Computed values

r²SCAN shifted to the HSE06 gap + spin-orbit coupling predicts that intermetallic ThNiSn (space group F4̄3m) has a direct absorption at 589 nm of 54 per μm and an efficiency of an ideal solar cell 0.5 μm thick by direct absorption of 3.3 %. r²SCAN shifted to the HSE06 gap gives intermetallic HoAuSn (space group F4̄3m) a direct absorption at 589 nm of 49 per μm and an efficiency of an ideal solar cell 0.5 μm thick by direct absorption of 0.4 %. r²SCAN shifted to the HSE06 gap gives GeAs4S8 (space group F-43m) a direct absorption at 589 nm of 3.0 per μm and an efficiency of an ideal solar cell 0.5 μm thick by direct absorption of 13.6 %. r²SCAN+rVV10 shifted to the HSE06 gap predicts that K₃SbTe₃ (space group P2₁3) has a direct absorption at 589 nm of 0.00 per μm and an efficiency of an ideal solar cell 0.5 μm thick by direct absorption of 14.3 %. r²SCAN shifted to the HSE06 gap gives half-Heusler ScPdSb (space group F-43m) a direct absorption at 589 nm of 32 per μm and an efficiency of an ideal solar cell 0.5 μm thick by direct absorption of 5.8 %. r²SCAN shifted to the HSE06 gap gives rock-salt GaN a direct absorption at 589 nm of 0.00 per μm and an efficiency of an ideal solar cell 0.5 μm thick by direct absorption of 0.0 %. r²SCAN shifted to the HSE06 gap predicts that K₂CuRhCl₆ (potassium copper rhodium chloride) (space group Fm3̄m) has a direct absorption at 589 nm of 0.00 per μm and an efficiency of an ideal solar cell 0.5 μm thick by direct absorption of 8.9 %. r²SCAN shifted to the HSE06 gap predicts that ZrPtGe (zirconium platinum germanide) (space group F4̄3m) has a direct absorption at 589 nm of 0.00 per μm and an efficiency of an ideal solar cell 0.5 μm thick by direct absorption of 7.5 %. r²SCAN+rVV10 shifted to the HSE06 gap gives K₈SnSb₄ (potassium tin antimonide) (space group Fd3̄m) a direct absorption at 589 nm of 7.5 per μm and an efficiency of an ideal solar cell 0.5 μm thick by direct absorption of 26.7 %. r²SCAN+rVV10 shifted to the HSE06 gap predicts that Bi₂MnSe₄ (bismuth manganese selenide) (space group Fd3̄m) has a direct absorption at 589 nm of 0.00 per μm and an efficiency of an ideal solar cell 0.5 μm thick by direct absorption of 13.0 %. r²SCAN shifted to the HSE06 gap gives intermetallic MgTaOsAl (space group F4̄3m) a direct absorption at 589 nm of 48 per μm and an efficiency of an ideal solar cell 0.5 μm thick by direct absorption of 13.9 %. r²SCAN shifted to the HSE06 gap gives Rb₂LiRuF₆ (rubidium lithium ruthenium fluoride) (space group Fm3̄m) a direct absorption at 589 nm of 0.00 per μm and an efficiency of an ideal solar cell 0.5 μm thick by direct absorption of 0.3 %. r²SCAN shifted to the HSE06 gap predicts that Cu6MnTaSe8 (space group F-43m) has a direct absorption at 589 nm of 8.3 per μm and an efficiency of an ideal solar cell 0.5 μm thick by direct absorption of 15.9 %. r²SCAN shifted to the HSE06 gap predicts that FeSeS (space group P2₁3) has a direct absorption at 589 nm of 0.77 per μm and an efficiency of an ideal solar cell 0.5 μm thick by direct absorption of 17.8 %. r²SCAN+rVV10 shifted to the HSE06 gap predicts that RbK2Bi (space group Fm-3m) has a direct absorption at 589 nm of 11 per μm and an efficiency of an ideal solar cell 0.5 μm thick by direct absorption of 25.8 %. r²SCAN shifted to the HSE06 gap predicts that Na₆InCl₈ (sodium indium chloride) (space group Fm3̄m) has a direct absorption at 589 nm of 0.00 per μm and an efficiency of an ideal solar cell 0.5 μm thick by direct absorption of 4.0 %.